Simulation summary

Compound  Space group  Case  Functional  Remark  Result
molybdenum tetrabromide  C2/m  neutral Br vacancy (V_Br) (site 2 of 3), 30-site supercell  r2SCAN+rVV10  -  net μ_spin per cell 7 μB; highest spin moment of any atom 0.949 μB
platinum sesquisulfide  R-3m  substitutional Cu impurity at the Pt site (Cu_Pt) (3-fold site), on 1 of 12 sublattice sites  rVV10  -  electronic density of states near the Fermi level (within about 0.4 eV) 0.292 states/eV per atom
Na4Se3S  P3m1  -  PBEsol  doubtful  ⟨ε∞⟩ 5.962; long-wavelength index of refraction (isotropic average) 2.442
Ca2Pt4CuGe3  P-4m2  neutral Cu-on-Ge antisite (4-fold site), 30-atom cell, from the pure elements  HSE06  doubtful: it includes the strain energy of another functional's geometry  E_form 0.9 eV